Q: What does r2SCAN give for CrMnO₄ [Cmmm]?
A: The net spin moment is 0.17 Bohr magnetons per atom.
In experiments on Mn0.5Cr0.5O2 (alloy, orthorhombically distorted rutile, CaCl2 type, Pnnm), the saturation moment per atom is 0.107 μB.

Task: estimate the PBEsol+U result for Ba₄AlFeNb₂O₁₂ [Amm2] (+3% uniaxial strain parallel to [010]).
Answer: net spin moment 0.25 Bohr magnetons per atom

Task: estimate the PBE result for Fe₂IrPd [P4/mmm] (+1.6% (001) biaxial strain).
Answer: net spin moment 0.00 Bohr magnetons per atom

Q: What does PBEsol give for VNb2TaO8 [Pm]?
A: The net spin moment is 0.22 Bohr magnetons per atom.

Q: What does PBEsol give for FeNiP [Pm] (-1% (010) biaxial strain)?
A: The net spin moment is 0.37 Bohr magnetons per atom.

Task: estimate the PBE result for MnFeNi₄Pt₂ [P4̄m2].
Answer: net spin moment 1.26 Bohr magnetons per atom

Q: What does PBE give for Mn₂CdZnO₄ [P4/mmm] (in the unit cell of Mg₂CdZnO₄)?
A: The net spin moment is 1.23 Bohr magnetons per atom.

Q: What does LDA give for EuGe₂ [P6/mmm] (+3% (0001) biaxial strain, out-of-plane dimension fixed)?
A: The net spin moment is 2.28 Bohr magnetons per atom.